Ca2Pd6Al intermetallic (Fm-3m, #225)
functional: r2SCAN
net magnetic moment: 0.00 μB per atom

ordered AgI0.5Br0.5 (I-42d, #122)
functional: r2SCAN+rVV10
net magnetic moment: 0.00 μB per atom

lithium gold antimonide (Li5Au5Sb) (P3m1, #156), (01-14)-oriented surface
functional: r2SCAN+rVV10
surface energy: 0.84 J/m²

yttrium aluminum germanide (YAlGe) (Cmcm, #63), gap: HSE06
functional: r2SCAN, with independent particles
thickness for an optical density of 3 at 193 nm: 44 nm
film's refractive index n at 193 nm: 1.19
film's extinction coefficient k at 193 nm: 2.50